{"compound": "Ag6Zn6Sn", "space_group": "C2/m, #12", "system": "Cd_Ag (site 3 of 3), 1 in every 12 substituted", "method": "r2SCAN+SOC", "remark": "doubtful: the cells may differ in a second way, such as a distortion that only some of them made, so their differences needn't come from the stated change", "density of states within about 0.4 eV of the Fermi level [states/eV per atom]": 0.235}
{"compound": "Na2BaFeV2O8", "space_group": "P-3m1, #164", "method": "MGGAC", "density of states within about 0.4 eV of the Fermi level [states/eV per atom]": 0.189, "spin polarisation near the Fermi level [%]": -99.95, "largest spin moment on one atom [μB]": 3.815}
{"compound": "β-Ti3Au", "space_group": "Pm-3n", "method": "SCAN+rVV10", "density of states within about 0.4 eV of the Fermi level [states/eV per atom]": 0.990}
{"compound": "In2SnGeTe4", "space_group": "P2/m, #10", "system": "neutral Ge_In (site 2 of 2), calculated in a cell of 32 atoms", "method": "BLYP", "density of states within about 0.4 eV of the Fermi level [states/eV per atom]": 0.394}
{"compound": "ZrSe", "space_group": "P6_3/mmc, #194", "method": "DFT-PBEsol", "density of states within about 0.4 eV of the Fermi level [states/eV per atom]": 0.369, "shear modulus (Hill average) [GPa]": 79.67, "Young's modulus (Hill average) [GPa]": 198.6, "elastic constant C11 [GPa]": 182.5, "elastic constant C12 [GPa]": 92.55, "elastic constant C13 [GPa]": 94.86}
{"compound": "W2B", "space_group": "I4/mcm, #140", "system": "O_B, O doping level: 12.5%", "method": "DFT-PBEsol", "density of states within about 0.4 eV of the Fermi level [states/eV per atom]": 0.612}
{"compound": "Sc2AlSi2", "space_group": "P4/mbm", "system": "Ge substituting for Al, 1 in 6", "method": "DFT-PBEsol", "density of states within about 0.4 eV of the Fermi level [states/eV per atom]": 0.429}
{"compound": "Pd10AgAu", "space_group": "P4/mmm", "method": "HSE03", "density of states within about 0.4 eV of the Fermi level [states/eV per atom]": 1.062}
{"compound": "LiBa3Nb2O9", "space_group": "P-3m1, #164", "system": "neutral v_Ba (site 1 of 2), calculated in a cell of 45 atoms", "method": "DFT-HSE06", "density of states within about 0.4 eV of the Fermi level [states/eV per atom]": 0.521}
{"compound": "Hf2TiGe2", "space_group": "P4/mbm, #127", "system": "neutral N_i, calculated in a cell of 30 atoms", "method": "AM05", "density of states within about 0.4 eV of the Fermi level [states/eV per atom]": 0.625}
{"compound": "Ti", "space_group": "Fm-3m", "system": "Ta substituting for Ti, 1 in 27", "method": "DFT-PBEsol", "density of states within about 0.4 eV of the Fermi level [states/eV per atom]": 1.622}
{"compound": "ZrNb2CN2", "space_group": "P-3m1", "system": "Ta substituting for Zr, 1 in 4", "method": "mBEEF", "density of states within about 0.4 eV of the Fermi level [states/eV per atom]": 0.398}